orthorhombic intermetallic TiNb6Ga (No. 38)
functional: DFT (PBEsol)
density of states within about 0.2 eV of the Fermi energy: 1.059 states/eV per atom

trigonal WHf2S4Se2 (No. 156)
functional: mBEEF
density of states within about 0.2 eV of the Fermi energy: 0.221 states/eV per atom

orthorhombic Ti5Si (titanium silicide) (No. 65)
functional: DFT (PBEsol)
remark: doubtful: it relaxed to a cell whose proportions differ from the given one's by over 8%
density of states within about 0.2 eV of the Fermi energy: 1.343 states/eV per atom

tetragonal Mn2CoGe (manganese cobalt germanide) (No. 123), +3% biaxial strain in the (001) plane
functional: HSE12
remark: doubtful: it relaxed to a cell whose proportions differ from the given one's by over 8%
density of states within about 0.2 eV of the Fermi energy: 0.212 states/eV per atom
spin polarization near EF: 7.75 %
maximum spin magnetic moment on a single atom: 4.354 μB
strain-induced change in total energy: 12.68 meV/atom
average in-plane stress (tensile positive): 3.776 GPa

rhombohedral Ga5N3PAs (No. 160)
functional: DFT (r2SCAN)
remark: doubtful
density of states within about 0.2 eV of the Fermi energy: 0.040 states/eV per atom

Zr3S2Se2Te2 (P3m1), on the lattice of Mo3S2Se2Te2
functional: DFT-LDA
density of states within about 0.2 eV of the Fermi energy: 0.642 states/eV per atom

cubic intermetallic PtAu (No. 221)
functional: TPSS
density of states within about 0.2 eV of the Fermi energy: 0.781 states/eV per atom
Fermi-surface average of vF: 4.342 10⁵ m/s

tetragonal intermetallic Ta2Cu3 (No. 139)
functional: DFT (r2SCAN)
density of states within about 0.2 eV of the Fermi energy: 0.810 states/eV per atom